Simulation summary

We ran HSE on Au incorporated on the Ga sublattice in gallium(III) arsenide (GaAs) (charge +1, spin 3/2, about C3v symmetry, nucleus: As with 4 Ga at 2.45 to 2.46 Å, 6.21 Å from the atom with the most spin, mean of 3 alike) (remark: the ground state is unsure; the isotropic part lacks core polarization; in a test radical the isotropic part was over 25% off the all-electron value) and found that its A_iso(⁷⁵As) is 11.1 MHz and its axial component T of the As-75 hyperfine tensor (A∥ = a_iso + 2T) is 4.59 MHz.